Simulation summary

| crystal | space group | case | method | remark | result |
|---|---|---|---|---|---|
| hexagonal ZrFe2Ag2O5 | P6_3/mmc | - | r²SCAN+U | - | atomic volume 13.1 Å3/atom |
| monoclinic CoMo | P2_1/m | (001) surface plane | PBEsol | - | surface energy γ 2.77 J/m2 |
| orthorhombic Fe2NiO4 | I2_12_12_1 | - | LDA+U, by the generalised Bloch theorem | - | E(lowest collinear) − E(spin spiral) via the generalized Bloch theorem 9.8 meV per magnetic atom |
| Fe9O11(OH)4Br | P1 | - | r²SCAN+U+rVV10 | - | formation energy from the elements -1.49 eV atom⁻¹ |
| monoclinic TiZn2Te4 | Pm | - | r²SCAN+rVV10 | - | atomic volume 28.4 Å3/atom |
| cubic VTi5N8 | F-43m | (100) surface plane | r2SCAN | - | surface energy γ 0.93 J/m2 |
| orthorhombic CuMoCa2 | Cmcm | - | r2SCAN | the magnetic order is undecided | magnetic moment 0.01 μB per atom |
| monoclinic Li9MnFe6P8O32 | Pm | - | r²SCAN+U | the magnetic order is undecided | maximum local magnetic moment 4.22 μ_B; net magnetization 0.12 T; energy change from FM to the most stable non-FM ordering -16 meV per magnetic atom |
| monoclinic Ir3Co8FeB4 | Pm | - | derived from the RPA on the volume (on r²SCAN's orbitals) | - | RPA mass density 11.61 g/cm³ |
| CsSbO2 | C2/c | - | diffusion Monte Carlo on cohesion (with LDA's fixed nodes) | - | DMC atomization energy per atom 3.88 eV atom⁻¹ |
| orthorhombic MoCrN2 | Pmn2_1 | substrate: TiN(111) | r2SCAN | - | strain ε at the optimal simple lattice match with TiN(111) 5.0 %; minimum coincidence cell area A_min on TiN(111) for misfit up to 2% 186 Å² |
| orthorhombic RhFeO3 | Pna2_1 | - | r²SCAN+U | - | magnetic moment 0.00 μB per atom |
| orthorhombic Sn4As2Se | Cmcm | - | r²SCAN+rVV10 | - | magnetic moment 0.00 μB per atom |
| Ru3Ir | R-3m | - | r2SCAN | - | density ρ 15.04 g/cm³; decomposition energy ΔE_d (compound minus competing phases) 36 meV/atom; cohesive energy of the solid 6.53 eV atom⁻¹; density of states at the Fermi level 0.89 per eV per atom |
| orthorhombic CoZr2N | Cmcm | - | r2SCAN | - | density ρ 7.32 g/cm³; decomposition energy ΔE_d (compound minus competing phases) 176 meV/atom; cohesive energy of the solid 6.18 eV atom⁻¹; density of states at the Fermi level 0.53 per eV per atom |
| Th3SbAs3 | P-4 | - | r²SCAN+rVV10 | - | theoretical bandgap 0.24 eV |
| orthorhombic IrCoP | Pnma | - | r2SCAN | - | theoretical bandgap 0.00 eV |
| monoclinic CoCeC | P2_1/c | - | r2SCAN | - | density ρ 7.95 g/cm³; decomposition energy ΔE_d (compound minus competing phases) 76 meV/atom; cohesive energy of the solid 5.64 eV atom⁻¹; density of states at the Fermi level 0.64 per eV per atom |
| rhombohedral Ga2Mn4NbC3 | R-3m | - | r2SCAN | - | atomic volume 11.4 Å3/atom |
| orthorhombic ZrAgNS | Pmmn | - | r2SCAN | - | elastic shear modulus 43 GPa; elastic modulus (E) 115 GPa |
| monoclinic VTiN2 | P2/c | - | r2SCAN | - | elastic shear modulus 189 GPa; elastic modulus (E) 460 GPa |
| triclinic Ge2Si | P-1 | - | r2SCAN | - | magnetic moment 0.00 μB per atom |
| PrEuTiO4 | P-1 | - | r²SCAN+U | 4f levels left out | theoretical bandgap 0.23 eV |
| orthorhombic NiZnY2Se5 | Cmc2_1 | - | r²SCAN+rVV10 | - | maximum local magnetic moment 1.38 μ_B; net magnetization 0.00 T; energy change from FM to the most stable non-FM ordering -19 meV per magnetic atom |